Crystal, Case, Theory, Remark, "log10 of the net turnover frequency in s⁻¹ at 250 °C, neglecting competing reactions", "log10 of the net turnover frequency in s⁻¹ at 400 °C, neglecting competing reactions", "log10 of the net turnover frequency in s⁻¹ at 550 °C, neglecting competing reactions"
a-SiO2 (4.1 OH/nm²), "reaction O-[C10H23Si]* + MoO2Cl2 → O-MoOCl2(O[C10H23Si])* at a full inhibitor layer of (dimethylamino)dimethyl(octyl)silane (bound by SiMe2(nOct)(NMe2) + H* → SiC10H23* + C2H7N; 2.8 per nm²), 1.45 nm² slab cell, gas phase at 10 Pa", transition-state theory on optB88-vdW//r²SCAN+rVV10, "not checked against measurements; an unconfirmed saddle; one patch of a glass that a learned potential made; the product can fall back, so it assumes a further step that takes 1 s; the slab has a lower form; with estimated vibrations", -13.8, -12.1, -12.3